Calculated properties

Within r²SCAN, Ni3Pd2Ag3 [C2] is found to have a net magnetic moment of 0.29 μB per atom.